Simulation summary

According to r2SCAN-D4//ωB97X-D3(BJ), gaseous Rh((CH3)3CNH)Cl2 (remark: a ground state's spin is unsure) has a ΔE(triplet → singlet) of -9.7 kJ mol⁻¹.

According to PBE0-D3(BJ)//ωB97X-D3(BJ), gaseous Pt(OH)2F4 (remark: the singlet is spin-contaminated, so the true gap may be twice this; strong spin-orbit coupling is left out) has a ΔE(triplet → singlet) of 9.0 kJ mol⁻¹.

According to PW6B95-D3(BJ)//ωB97X-D3(BJ), gaseous Rh(N(CH3)2)Cl2 (remark: a ground state's spin is unsure) has a ΔE(triplet → singlet) of -1.3 kJ mol⁻¹.

At the PBE0-D3(BJ)//ωB97X-D3(BJ) level, gaseous Mo(CH3CH(CH3)O)Br3 (remark: the singlet is spin-contaminated, so the true gap may be twice this) shows a ΔE(triplet → singlet) of 33.6 kJ mol⁻¹.

At the PBE0-D3(BJ)//ωB97X-D3(BJ) level, gaseous Mo(NH2O)(acac)2(OH) (acac: acetylacetonate) (remark: the singlet is spin-contaminated, so the true gap may be twice this) shows a ΔE(triplet → singlet) of 17.3 kJ mol⁻¹.